DFT results

Crystal; System; Method; Remark; Quadrupole coupling C_Q of ⁶⁷Zn [MHz]
amorphous Ga-Zn oxide (Ga:Zn = 1:5); "Zn atom (bonded to 4 O; 3.04 Å from the defect) at interstitial H (charge -1; as H on metal; nearest metals Zn at 1.6 Å, Zn at 1.8 Å, Zn at 3.0 Å, Zn at 3.0 Å and Zn at 3.2 Å)"; HSE06 on r2SCAN geometries; "such values missed their lab check; a learned potential made the glass; usually not the lowest form at this charge"; 33.3
amorphous In-Ga-Zn-O (In:Ga:Zn = 1:4:1); "Zn atom (bonded to 4 O; 2.88 Å from the defect) at an O vacancy holding two H (charge 0; as two H on metals; the missing O was bonded to 3 Ga; nearest metals Ga at 2.1 Å, Ga at 2.3 Å, Ga at 2.9 Å, Zn at 3.0 Å and Ga at 3.2 Å)"; HSE06 on r2SCAN geometries; "such values missed their lab check; a learned potential made the glass; includes a lasting rearrangement of the glass"; 8.9